First-principles data

## Li3Ga2AlO6 (C2/m)
G0W0 with the Bethe-Salpeter equation (from r2SCAN) results
lowest direct exciton energy (G0W0+BSE): 7.39 eV
theoretical exciton binding energy Eb accounted for in the optical band gap: 0.52 eV

## alpha-strontium cyanamide (Pnma)
G0W0 with the Bethe-Salpeter equation (from r2SCAN) results
lowest direct exciton energy (G0W0+BSE): 5.31 eV
theoretical exciton binding energy Eb accounted for in the optical band gap: 1.26 eV

## Cs2GaAlH4 (Pmma)
G0W0 with the Wannier-Mott model (from r2SCAN) results
lowest direct exciton energy (G0W0+BSE): 1.71 eV

## sphene (calcium titanium silicate) (C2/c)
G0W0 with the Bethe-Salpeter equation (from r2SCAN) results
lowest direct exciton energy (G0W0+BSE): 4.30 eV
theoretical exciton binding energy Eb accounted for in the optical band gap: 1.13 eV

## BaSi6ON8 (Pnnm)
G0W0 with the Bethe-Salpeter equation (from r2SCAN) results
lowest direct exciton energy (G0W0+BSE): 5.40 eV
theoretical exciton binding energy Eb accounted for in the optical band gap: 0.38 eV

## K2LiAlH6 (R-3m)
G0W0 with the Bethe-Salpeter equation (from r2SCAN) results
lowest direct exciton energy (G0W0+BSE): 5.08 eV
theoretical exciton binding energy Eb accounted for in the optical band gap: 0.58 eV

## Na2SrSe2 (P-3m1)
G0W0 with the Wannier-Mott model (from r2SCAN) results
lowest direct exciton energy (G0W0+BSE): 4.14 eV

## MgZnS2 (Pmc21)
G0W0 with the Wannier-Mott model (from r2SCAN) results
lowest direct exciton energy (G0W0+BSE): 4.36 eV

## BeMoO4 (beryllium molybdate) (I-4)
G0W0 with the Bethe-Salpeter equation (from r2SCAN) results
lowest direct exciton energy (G0W0+BSE): 4.46 eV
theoretical exciton binding energy Eb accounted for in the optical band gap: 2.84 eV

## La2NbSiN5 (Ima2)
G0W0 with the Wannier-Mott model (from r2SCAN) results
lowest direct exciton energy (G0W0+BSE): 1.93 eV

## Cs2HBr (P4/mmm)
G0W0 with the Bethe-Salpeter equation (from r2SCAN) results
lowest direct exciton energy (G0W0+BSE): 5.03 eV
theoretical exciton binding energy Eb accounted for in the optical band gap: 0.77 eV

## BaBi2O6 (P-31m)
G0W0 with the Bethe-Salpeter equation (from r2SCAN) results
lowest direct exciton energy (G0W0+BSE): 2.79 eV
theoretical exciton binding energy Eb accounted for in the optical band gap: 0.46 eV

## RbKSe (F-43m)
G0W0 with the Bethe-Salpeter equation (from r2SCAN) results
lowest direct exciton energy (G0W0+BSE): 3.51 eV
theoretical exciton binding energy Eb accounted for in the optical band gap: 0.57 eV

## MgAl2H8 (magnesium aluminum hydride) (P2)
G0W0 with the Bethe-Salpeter equation (from r2SCAN) results
lowest direct exciton energy (G0W0+BSE): 5.25 eV
theoretical exciton binding energy Eb accounted for in the optical band gap: 0.64 eV

## KIn2NbS4 (I-42m)
G0W0 with the Bethe-Salpeter equation (from r2SCAN) results
lowest direct exciton energy (G0W0+BSE): 2.65 eV
theoretical exciton binding energy Eb accounted for in the optical band gap: 0.31 eV

## Ba2OsH6 (Fm-3m)
G0W0 with the Bethe-Salpeter equation (from r2SCAN) results
lowest direct exciton energy (G0W0+BSE): 2.80 eV
theoretical exciton binding energy Eb accounted for in the optical band gap: 0.96 eV

## rutile tin dioxide
G0W0 with the Wannier-Mott model (from r2SCAN) results
lowest direct exciton energy (G0W0+BSE): 3.26 eV

## BeGa2S4 (I-4)
G0W0 with the Wannier-Mott model (from r2SCAN) results
lowest direct exciton energy (G0W0+BSE): 4.35 eV

## Ca2Al2SiO7 (C2AS) (P21)
G0W0 with the Bethe-Salpeter equation (from r2SCAN) results
lowest direct exciton energy (G0W0+BSE): 6.99 eV
theoretical exciton binding energy Eb accounted for in the optical band gap: 0.83 eV

## Ba3Se2Cl2 (R-3m)
G0W0 with the Bethe-Salpeter equation (from r2SCAN) results
lowest direct exciton energy (G0W0+BSE): 4.20 eV
theoretical exciton binding energy Eb accounted for in the optical band gap: 0.59 eV

## Ga4SeS5 (Pmm2)
G0W0 with the Wannier-Mott model (from r2SCAN) results
lowest direct exciton energy (G0W0+BSE): 2.22 eV

## CsTlCl2 (Fm-3m)
G0W0 with the Bethe-Salpeter equation (from r2SCAN) results
lowest direct exciton energy (G0W0+BSE): 5.78 eV
theoretical exciton binding energy Eb accounted for in the optical band gap: 0.67 eV

## Ag3VS4 (P-43m)
G0W0 with the Bethe-Salpeter equation (from r2SCAN) results
lowest direct exciton energy (G0W0+BSE): 1.49 eV
theoretical exciton binding energy Eb accounted for in the optical band gap: 0.51 eV

## BaZn2(BO3)2 (P212121)
G0W0 with the Bethe-Salpeter equation (from r2SCAN) results
lowest direct exciton energy (G0W0+BSE): 5.68 eV
theoretical exciton binding energy Eb accounted for in the optical band gap: 0.66 eV

## Rb2OSeCl4 (Cmcm)
G0W0 with the Bethe-Salpeter equation (from r2SCAN) results
lowest direct exciton energy (G0W0+BSE): 4.01 eV
theoretical exciton binding energy Eb accounted for in the optical band gap: 1.52 eV

## KLi2P (Fm-3m)
G0W0 with the Wannier-Mott model (from r2SCAN) results
lowest direct exciton energy (G0W0+BSE): 3.51 eV

## LuInN2 (R-3m)
G0W0 with the Wannier-Mott model (from r2SCAN) results
lowest direct exciton energy (G0W0+BSE): 2.71 eV

## Rb2Li2SnO4 (C2/m)
G0W0 with the Bethe-Salpeter equation (from r2SCAN) results
lowest direct exciton energy (G0W0+BSE): 4.76 eV
theoretical exciton binding energy Eb accounted for in the optical band gap: 0.73 eV

## tetragonal magnesium cobalt hydride
G0W0 with the Bethe-Salpeter equation (from r2SCAN) results
lowest direct exciton energy (G0W0+BSE): 2.13 eV
theoretical exciton binding energy Eb accounted for in the optical band gap: 0.17 eV

## olivine-type Mg2SiS4
G0W0 with the Wannier-Mott model (from r2SCAN) results
lowest direct exciton energy (G0W0+BSE): 4.74 eV

## KCaBi (P4/nmm)
G0W0 with the Wannier-Mott model (from r2SCAN) results
lowest direct exciton energy (G0W0+BSE): 1.98 eV

## Cs3PO3S (P21/m)
G0W0 with the Bethe-Salpeter equation (from r2SCAN) results
lowest direct exciton energy (G0W0+BSE): 4.77 eV
theoretical exciton binding energy Eb accounted for in the optical band gap: 0.81 eV